When a (10-10) film of MgCd3Zn2S6 (thickness ≈ 12 Å, indexed as {11-20} in the underlying hexagonal cell, Te substituted for the outermost S) is calculated with DFT-PBEsol, the ionization potential (IP) is 5.92 eV. When a (001) slab of Sn3AsTe2 (C2/m) (d_slab = 19.7 Å) is calculated with DFT (LDA), the work function Φ is 4.85 eV. When a (010) slab of Sc4BBr3Cl2 (C2/m) (d_slab = 3.6 Å) is calculated with DFT-r2SCAN, the electron affinity χ is 2.72 eV. When CeSn (P63/mmc) is calculated with DFT-PBEsol, the formation enthalpy is -0.23 eV/atom. When the (110) surface of Ti5Co4Cu (P4/mmm) (4.1 Å film) is calculated with DFT-r2SCAN (remark: doubtful), the average DOS within approximately ±0.2 eV of the Fermi level is 0.687 states/eV per atom, the spin polarisation in the vicinity of the Fermi level is 3.02 % and the largest local spin magnetic moment μ_spin is 1.139 μ_B. We ran DFT-HSE06 on Mg2Cd2Te3Se (C2) and found that its formation enthalpy is -0.88 eV/atom. When a (100) slab of Pt2Sn (I4/mmm) (d_slab = 7.8 Å) is calculated with PET-MAD-S 1.6 (machine-learned potential), the surface energy per unit area is 1.44 J/m². When Nb2MoSi2 (P4/mbm) is calculated with PET-OMat-S (machine-learned potential), the V/N is 15.6 Å³/atom. We ran PBEsol+SOC on KNaLiNiO2 (I-4m2) and found that its net magnetization is 0.17 Bohr magnetons per atom. We ran DFT-PBEsol on Zn4Ga6Al5In (C2/m) and found that its formation enthalpy is 0.06 eV/atom. When a neutral platinum antisite on the rhodium site (site 2 of 3) in MnRh6Pt (Pmmm) (pure-element reservoirs, 32-atom supercell) is calculated with DFT-PBEsol, the formation energy is -0.12 eV. We ran DFT-HSE06 on a (11-20) slab of Pb4CdSTe4 (R-3m) (d_slab = 6.6 Å) and found that its mean nearest-neighbour distance is 2.858 Å, its z_max − z_min of the slab's atomic positions is 4.724 Å and its closest atom–atom distance is 2.674 Å. We ran r²SCAN+D3(BJ) on a (100) slab of Sn3Ge2Si (I-4m2) (4.3 Å slab, dangling bonds saturated with H) and found that its γ (relative to bulk and molecular H2) is 0.452 J/m². We ran BEEF-vdW on WHfTeS3 (Cm) and found that its average DOS within approximately ±0.4 eV of the Fermi level is 0.516 states/eV per atom. We ran DFT-r2SCAN on a neutral Ag-on-Au antisite (site 2 of 3) in Ba2Au4AgSi3 (P-4m2) (30-atom cell, from the pure elements) and found that its formation energy is 0.51 eV. We ran HISS on an iron substitutional on gallium in Ti2GaN MAX phase (on 1 of 8 sublattice sites) (remark: doubtful) and found that its total spin moment per cell is 2.564 μ_B. When the (001) surface of YCo2In (Pmma) (21.2 Å film) is calculated with DFT-HSE06 (remark: doubtful: it includes the strain energy of another functional's geometry), the surface energy per unit area is 0.98 J/m². We ran DFT-r2SCAN on a (11-20) slab of Cd3ZnS3Te (P3m1) (d_slab = 6.2 Å) and found that its ionization potential (IP) is 5.95 eV. When Rh2InSn (I4/mmm) is calculated with DFT-PBEsol, the lowest optical-branch frequency at the BZ center (negative for an imaginary mode) is 81.47 cm⁻¹. When Fe6Ga4Si5Ge3 (Amm2) is calculated with SevenNet-0 (machine-learned potential), the V/N is 13.1 Å³/atom. When a neutral barium monovacancy (9-fold site) in Ba3LaFe2O9 (P-3m1) (30-atom supercell) is calculated with WC, the average DOS within approximately ±0.4 eV of the Fermi level is 0.264 states/eV per atom, the spin polarisation in the vicinity of the Fermi level is -42.28 %, the total spin moment per cell is 12 μ_B and the largest local spin magnetic moment μ_spin is 2.326 μ_B. When the (010) surface of Ta4Pd (Fmmm) (4.5 Å film) is calculated with DFT-r2SCAN, the mean nearest-neighbour distance is 2.717 Å, the z_max − z_min of the slab's atomic positions is 2.225 Å and the closest atom–atom distance is 2.679 Å. We ran HSE12 on a (11-20) slab of CsAuF6 (R-3m) (d_slab = 16.1 Å) and found that its computed smallest direct gap is 5.214 eV. We ran vdW-DF on a gallium substitutional on tin in LiScPdSn (F-43m) (on 1 of 8 sublattice sites) and found that its computed maximum gap around the Fermi energy is 0.377 eV and its computed energy gap between occupied and unoccupied states is 0.000 eV. When a vanadium substitutional on silicon in orthorhombic SiS2 (on 1 of 12 sublattice sites) is calculated with DFT-r2SCAN, the total spin moment per cell is 1 μ_B and the largest local spin magnetic moment μ_spin is 0.983 μ_B. We ran r²SCAN+D3(BJ) on BaCaLaN2 (P2/m) and found that its formation enthalpy is -1.11 eV/atom. We ran DFT-r2SCAN on a neutral zinc antisite on the bismuth site in ZnBi2O6 (P-31m) (27-atom supercell) and found that its average displacement of first-nearest-neighbor atoms away from the defect site is -0.063 Å and its maximum atomic displacement in the host lattice is 0.138 Å. We ran r²SCAN+SOC on the (010) surface of InGa3N2Sb2 (Cm) (9.5 Å film) (remark: doubtful: it includes the strain energy of another functional's geometry) and found that its surface energy per unit area is 0.28 J/m². We ran DFT-r2SCAN on a neutral In vacancy (site 3 of 8) in a sheet of In4Se3S (32-atom cell) and found that its vertical distance between the top and bottom atoms is 5.530 Å, its average displacement of first-nearest-neighbor atoms away from the defect site is -0.781 Å and its maximum atomic displacement in the host lattice is 1.308 Å. When Co2HfGe2 (Fmmm) is calculated with N12, the V/N is 13.9 Å³/atom. When a (111) slab of Sc6Al2O (Fm-3m) (d_slab = 20.2 Å) is calculated with r²SCAN+rVV10, the average DOS within approximately ±0.2 eV of the Fermi level is 1.081 states/eV per atom. When the (101) surface of Zr4CuGa (P4/mcc) (4.1 Å film) is calculated with DFT-HSE06, the computed VBM–CBM gap is 0.00 eV.